TASK gives an O vacancy with 2 N in place of 2 O beside it near the interface of amorphous Al2O3 on β-Ga2O3(-201) (in the amorphous Al2O3, 1.1 Å away from interface 1) (remark: one site in one model; a metastable level in HSE06; the defect moves or rebonds away from this site; includes a wider rearrangement of the stack; the same calculation in HSE06 missed its lab check) a (+1/0) CTL referenced to the VBM of β-Ga2O3 of 2.56 eV.

TASK gives a near-interfacial V_O center in the SiO2 (amorphous)/β-Ga2O3(-201) stack (6.1 Å from interface 2 on the β-Ga2O3 side, 4-fold Ga-coordinated site) (remark: one site in one model; a metastable level in HSE06; not converged with the cell's size; an unsure charge correction; the same calculation in HSE06 missed its lab check) a (+2/+1) CTL referenced to the VBM of β-Ga2O3 of 3.03 eV.